TiNbMn2 in P4/mmm
functional: DFT-r2SCAN
lowest optical phonon frequency at Γ (imaginary shown as negative): 130.3 cm⁻¹

Ba2SrF6 in Immm
functional: DFT-r2SCAN
lowest optical phonon frequency at Γ (imaginary shown as negative): 83.60 cm⁻¹
average high-frequency dielectric constant: 2.242
mean long-wavelength refractive index: 1.497